{"compound": "Hf2 S1 Se9 Zr3", "space_group": "Cm, no. 8", "method": "r²SCAN+D3(BJ)", "directional harmonic mean hole mass ⟨1/m_h*⟩⁻¹ [m_0]": 0.567, "ΔE_mix vs. Cm Hf5SSe9 and Cm Zr5SSe9 [meV atom⁻¹]": 0.118}